Calculated properties

Hf2SSe5Ti [Cm], external pressure of 6 GPa
functional: HSE06+D3(BJ)
theoretical band-gap energy: 0.00 eV

B19 WIr [Pmma], +1.5% biaxial strain in the (100) plane, other dimensions held
functional: HSE06
theoretical band-gap energy: 0.00 eV

HgYAuGa [F-43m]
functional: M11-L
theoretical band-gap energy: 0.00 eV

Ba2O6TaTl [Fm-3m], +1.6% axial strain in the [001] direction
functional: r²SCANh
theoretical band-gap energy: 3.71 eV

Rb2S4ScY [P2/m]
functional: PBEsol
theoretical band-gap energy: 1.82 eV

AgAlS2Se2Zn2 [Fmm2]
functional: evGW0@PBEsol
theoretical band-gap energy: 2.71 eV

As2Ga3Sb [P3m1], lattice parameters set to Al3As2Sb values
functional: r²SCANh
theoretical band-gap energy: 0.34 eV

ordered Mg0.6Zn0.4O [R-3m]
functional: DD-r²SCANH
theoretical band-gap energy: 6.26 eV

AuCuIn2S4 [I-4]
functional: HSE06
theoretical band-gap energy: 0.91 eV

Ti6BSi2 [P-62m]
functional: LDA
theoretical band-gap energy: 0.00 eV

BiInS2 [R-3m]
functional: AM05
theoretical band-gap energy: 0.00 eV

AsNaTe2Zr2 [R-3m]
functional: HSE06
theoretical band-gap energy: 0.00 eV